First-principles data

At the HSE06+BSE level, thortveitite-type In2Si2O7 ((010) biaxial strain, ε = -3%) shows a RI at 589 nm (incl. excitons) of 1.848.
According to HSE06+BSE, the gadolinium tin oxide Gd2Sn2O7 [C2/m] has a RI at 589 nm (incl. excitons) of 1.895.
At the HSE06+BSE level, the yttrium lutetium aluminum oxide YLuAl2O6 [P-3m1] shows a RI at 589 nm (incl. excitons) of 1.980.
At the HSE06+BSE level, the lead iron tantalum oxide Pb2FeTaO6 [Pmm2] (uniaxial [001] strain of +1%) (remark: not the ground state) shows a RI at 589 nm (incl. excitons) of 2.407.
At the G0W0+BSE level, GeSiO4 [I41md] shows a RI at 589 nm (incl. excitons) of 1.856.
According to HSE06+BSE, ilmenite-type CaSnO3 (-4.5% (0001) biaxial strain, out-of-plane dimension fixed) has a RI at 589 nm (incl. excitons) of 1.970.
According to HSE06+BSE, ScZrNO2 [I212121] (at 8 GPa) has a RI at 589 nm (incl. excitons) of 2.503.
At the HSE06+BSE level, GaAl6BN8 [P3m1] shows a RI at 589 nm (incl. excitons) of 2.266.
According to HSE06+BSE, ilmenite-type MgGeO3 [R-3] (+1% uniaxial strain along [0001], other dimensions held) has a RI at 589 nm (incl. excitons) of 1.926. In the lab, unstrained MgGeO3 (phase not stated) shows a refractive index of 1.741 (at 589 nm, least principal value).
At the G0W0+BSE level, the hafnium oxide HfO2 [Pbcn] (uniaxial [001] strain of +1.5%) shows a RI at 589 nm (incl. excitons) of 2.143. Experiment gives unstrained HfO2 (phase not stated) a refractive index of 2.122 (at 589 nm).
At the HSE06+BSE level, cubic CaSiO3 perovskite (external pressure of 6 GPa) shows a RI at 589 nm (incl. excitons) of 1.942. Experimentally, CaSiO3 (wollastonite, P-1) at ambient pressure has a refractive index of 1.632 (at 589 nm, single listed value).
According to HSE06+BSE, the potassium scandium indium oxide K2ScInO4 [P-6m2] has a RI at 589 nm (incl. excitons) of 1.975.
At the HSE06+BSE level, fluorite-type SiO2 [Fm-3m] shows a RI at 589 nm (incl. excitons) of 1.997. In experiments on SiO2 (amorphous), the refractive index is 1.46 (glass).
According to HSE06+BSE, Pb3P2O8 [C2/m] has a RI at 589 nm (incl. excitons) of 2.216. Experimentally, Pb3P2O8 (C2/c) has a refractive index of 1.97.
According to HSE06+BSE, the aluminum nitride AlN (strained +1.12% in shear between [11-20] and [1-100]) has a RI at 589 nm (incl. excitons) of 2.210. In the lab, unstrained AlN (P63mc) shows a refractive index of 2.11 (at 1550 nm, 300 K).
According to HSE06+BSE, thortveitite-type In2Ge2O7 [C2/m] (-3.6% biaxial strain in the (100) plane) has a RI at 589 nm (incl. excitons) of 1.959.
At the HSE06+BSE level, the nickel lead hydride NiPbH6 [R-3m] (+2.4% (10-10) biaxial strain, out-of-plane dimension fixed) shows a RI at 589 nm (incl. excitons) of 3.318.
According to HSE06+BSE, orthorhombic KNbO3 (external pressure of 5 GPa) has a RI at 589 nm (incl. excitons) of 2.381. When KNbO3 (Amm2) at ambient pressure is measured, the refractive index is 2.3.
According to HSE06+BSE, hexagonal beta-CuCNS (strained +2.25% in shear between [0001] and [11-20]) has a RI at 589 nm (incl. excitons) of 2.319.
At the HSE06+BSE level, NaSrPbNbO6 [F-43m] shows a RI at 589 nm (incl. excitons) of 2.288.
According to HSE06+BSE, massicot (PbO) (uniaxial [001] strain of -0.8%) has a RI at 589 nm (incl. excitons) of 2.843. In experiments on unstrained PbO (massicot, Pbcm), the refractive index is 2.61 (at 589 nm).
At the HSE06+BSE level, the lanthanum yttrium oxide LaYO3 [P-6m2] (+1.6% (0001) biaxial strain, out-of-plane dimension fixed) shows a RI at 589 nm (incl. excitons) of 1.926.
At the HSE06+BSE level, Yb2O2S [P-3m1] shows a RI at 589 nm (incl. excitons) of 2.326.
At the HSE06+BSE level, Ba3SrSi2O8 [Amm2] shows a RI at 589 nm (incl. excitons) of 2.083.
According to HSE06+BSE, BaCa3O4 [Cmmm] (at 1.5 GPa) has a RI at 589 nm (incl. excitons) of 2.017.
According to G0W0+BSE, Ca2B2SiO7 [P-42_1m] (uniaxial [100] strain of +1%) has a RI at 589 nm (incl. excitons) of 1.760.
According to HSE06+BSE, CdZn4O5 [I4/mmm] has a RI at 589 nm (incl. excitons) of 2.339.
According to HSE06+BSE, Ga2Si2O7 [C2/m] has a RI at 589 nm (incl. excitons) of 1.859.
At the G0W0+BSE level, PbSbAsO6 [P312] shows a RI at 589 nm (incl. excitons) of 2.104.
According to HSE06+BSE, Sc2GeO4 [Fd-3m] has a RI at 589 nm (incl. excitons) of 2.484.
At the G0W0+BSE level, 2H-CuAlO2 (uniaxial [11-20] strain of +1.6%) shows a RI at 589 nm (incl. excitons) of 2.627.
At the HSE06+BSE level, Sr4SnGeO8 [Cmmm] shows a RI at 589 nm (incl. excitons) of 2.032.